Computed values

Task: estimate the r2SCAN meta-GGA result for a (021)-oriented La2Pd4Cu3 surface in Cmce.
Answer: surface energy 1.16 J m-2

Q: What does r2SCAN meta-GGA give for Na5SbO5 in C2/m?
A: The shear modulus G is 47 GPa and the Young's modulus E is 116 GPa.

Task: estimate the r2SCAN+rVV10 result for NaLi2ErI6 in C2 (remark: 4f moments left out).
Answer: magnetic moment 0.00 μB/atom

Task: estimate the DFT (PBEsol) result for the (11-26) surface of TiNb4Mo3 in R-3m.
Answer: surface energy 2.93 J m-2

Task: estimate the DFT (PBEsol) result for ordered Zr0.75Ti0.25N in R-3m.
Answer: logarithmic average phonon frequency ω_log 32.0 meV, London penetration depth λL in the clean limit 36 nm, intrinsic coherence length ξ0 74 nm, relative spread of the superconducting gap Δk across the Fermi surface 33 % and λ × mean-squared phonon energy 1128 meV²

Q: What does r2SCAN meta-GGA give for the (001) surface of MnPd6Zn5 in Cmmm?
A: The work function is 4.05 eV.

Q: What does r2SCAN+rVV10 give for a (100)-oriented GeSiSe3 surface in C2/m?
A: The surface energy is 0.26 J m-2.

Q: What does r2SCAN meta-GGA give for BaSb2O(BO3)2 in Pnma?
A: The low-frequency dielectric constant is 10.5.

Task: estimate the r2SCAN meta-GGA result for La4CoSn in F-43m.
Answer: volume 29.6 Å3/atom

Q: What does r2SCAN meta-GGA give for MnCoGa in P3m1?
A: The second-highest principal plasma energy divided by the highest is 1, the solar absorptivity of a planar surface is 47 %, the visible light transmittance of a film 10 nm thick is 22 %, the −ε′/ε″ (633 nm) is 0.00, the optical reflectivity at a wavelength of 633 nm is 51 % and the ΔR between polarizations at 633 nm is 1 points.

Q: What does r2SCAN meta-GGA give for a (110)-oriented Pb2Y2O7 surface in Fd-3m?
A: The surface energy is 1.08 J m-2.

Q: What does r2SCAN meta-GGA give for tungsten tetraboride (WB4) in P63/mmc?
A: The majority-minus-minority spin polarisation of the current is 0.00 %, the lowest plasma frequency ωp along any direction is 2.25 eV, the free-carrier plasma frequency along the direction where it is highest is 4.81 eV, the ρλ is 30.0 10⁻¹⁶ Ω m², the product of bulk resistivity and mean free path along the most favourable axis is 14.6 10⁻¹⁶ Ω m² and the ρ0λ along the worst transport axis is 63.1 10⁻¹⁶ Ω m².